Computed values

1. amorphous Ga-Zn oxide (Ga:Zn = 1:1), O atom (neighbours Ga at 1.83 Å (which has 4 O), Ga at 1.85 Å (4 O), Zn at 1.99 Å (4 O); 2.5 Å from the defect) at interstitial H (charge -1; as H on metal; nearest metals Zn at 1.6 Å, Zn at 1.9 Å, Ga at 2.2 Å, Ga at 3.0 Å and Ga at 3.1 Å): HSE06 on r²SCAN geometries (remark: such values missed their lab check; a learned potential made the glass; usually not the lowest form at this charge) nuclear quadrupole coupling constant C_Q of ¹⁷O 5.45 MHz, asymmetry parameter η of the electric field gradient tensor 0.61
2. amorphous Ga-Zn-O with Ga:Zn = 1:2, Zn atom (neighbours O at 1.86, 1.92 and 1.95 Å; nearest metal Zn at 2.73 Å; 2.51 Å from the defect) at an O vacancy (charge +2; the missing O was bonded to 4 Zn; nearest metals Zn at 2.1 Å, Zn at 2.4 Å, Zn at 2.5 Å, Zn at 2.9 Å and Ga at 3.0 Å): r²SCAN ΔSCF (remark: not checked against measurements; a learned potential made the glass; includes a lasting rearrangement of the glass; without the cell's charged background, about 0.2 eV higher per unit of positive charge) core-electron binding energy shift ΔCEBE of Zn 2p from the Zn mean in the defect-free film 0.65 eV
3. low-density amorphous structure of InGaZnO4 at 5.24 grams per cubic centimetre, Zn atom (neighbours O at 1.94, 1.96 and 1.97 Å; nearest metal Ga at 2.81 Å; 2.0 Å from the defect) at an O vacancy (charge +1; the missing O was bonded to 1 In, 1 Ga and 1 Zn; nearest metals Ga at 1.5 Å, Zn at 2.0 Å, In at 2.4 Å, Zn at 3.0 Å and In at 3.6 Å): HSE06 on r²SCAN geometries (remark: a learned potential made the glass; this form is never the stable one in HSE06) site-projected s spin magnetisation (PAW sphere) 0.031 electrons, p-orbital spin population in the atom's PAW sphere 0.036 electrons, local d spin magnetization in the PAW sphere 0.021 electrons
4. F atom elimination from SiF2I2 upon gas-phase electron capture to leave the SiFI2⁻ anion: CCSD(T)//ωB97X-D3(BJ) (remark: not checked against measurements) thermochemical onset at 0 K 3.38 eV
5. (2×1) Si(100) with one fluorine atom chemisorbed on each atom of the surface dimers, etch step (*Si)SnF3 + HF(g) → *SiH + SnF4(g) (HF breaking the last Sn-Si back bond; once the site has reacted with 2 F2; Sn in place of the reacting Si atom), computational cell spanning 1.18 nm² in the surface plane: r²SCAN+rVV10 (remark: not checked against measurements; may include the relief of strain in an etched pit) reaction energy from separated reactants to separated products 0.77 eV, reaction energy from separated reactants to adsorbed products 0.20 eV, energy required to desorb the volatile reaction product 0.57 eV
6. layer of Ni adatoms on the Si-terminated (111) surface of NiSi2, 1.15 nm² of surface per periodic cell: RPBE//rev-vdW-DF2 (remark: not checked against measurements; the surface itself rearranges; lies above a mixture of thinner and denser layers in rev-vdW-DF2) average formation energy per adsorbate at a coverage of 7.8 nm⁻², relative to bulk Ni -0.29 eV, average formation energy per adsorbate at a coverage of 10.4 nm⁻², relative to bulk Ni -0.32 eV
7. β-silicon carbide, Gd incorporated on the C sublattice, 1×10²⁰ cm⁻³ defects in the +3 charge state, Gd displaced from the lattice site on relaxation, without phonon–carrier scattering: HSE06 (partly with r²SCAN force constants) + T-matrix and Boltzmann transport (remark: the same calculation in r2SCAN missed its lab check on dopants that give free carriers; the defect's scattering is probably a little low; from a small supercell, whose images affect the defect strongly) average inverse relaxation time for phonon-defect scattering at 2 THz (force-constant change ΔK only) 1.4 ns⁻¹, average inverse relaxation time for phonon-defect scattering at 3 THz (force-constant change ΔK only) 280 ns⁻¹, average inverse relaxation time for phonon-defect scattering at 4 THz (force-constant change ΔK only) 21 ns⁻¹, average inverse relaxation time for phonon-defect scattering at 6 THz (force-constant change ΔK only) 130 ns⁻¹, average inverse relaxation time for phonon-defect scattering at 8 THz (force-constant change ΔK only) 240 ns⁻¹, average inverse relaxation time for phonon-defect scattering at 12 THz (force-constant change ΔK only) 190 ns⁻¹
8. the gas-phase dissociative ionization e⁻ + iPrOH → CH3CHOH + CH3⁺ + 2 e⁻, parent molecule: isopropanol: B2GP-PLYP-D3(BJ)//ωB97X-D3(BJ) (remark: this method's mean absolute error is over its lab check's limit) thermochemical onset at 0 K 13.33 eV
9. amorphous SiO2 capped with amorphous Al2O3, O atom (bonded to 3 Al at 1.72 to 1.83 Å; 4.7 Å into the amorphous Al2O3 from the interface) in a stack: r²SCAN ΔSCF on HSE06 geometries (remark: atoms' shifts narrowly missed their lab check; one small model of the interface) O 1s core-level shift with respect to the mean binding energy in the a-Al2O3 interior -0.61 eV
10. surface dissociation step CH3C(CH3)NCCHN* + * → CH3C(CH2)NCCHN* + H* on Co/Si-terminated CoSi(100): harmonic transition-state theory on RPBE//rev-vdW-DF2 200 °C forward rate constant, log10(k/s⁻¹) 5.2, 300 °C forward rate constant, log10(k/s⁻¹) 6.5, 400 °C forward rate constant, log10(k/s⁻¹) 7.5, common logarithm of the rate constant of the back reaction in s⁻¹ per site, at 300 °C and unit coverages 8.7
11. interstitial F in the subsurface of Si-terminated Mo3Si(110), 1.5 fluorine atoms per nm², in the most stable of the sites lying up to 2.15 Å under the surface: r²SCAN+rVV10 on rescaled rev-vdW-DF2 geometries (remark: the same calculation in rev-vdW-DF2 missed its lab check on pure metals) energy change on inserting one F atom into the solid from gaseous HF with evolution of ½ H2 gas (negative if energy is released) 4.20 eV, energy relative to the adsorbed state F* 5.42 eV
12. Rh (Fm-3m), Co migration by the vacancy mechanism, on Rh's site, paired with a vacancy of Rh: r2SCAN (remark: this method missed its lab check on differences between solutes) activation energy for diffusion including vacancy formation, thermal equilibrium vacancies 3.46 eV, extrinsic diffusion activation energy (fixed vacancy concentration) 1.62 eV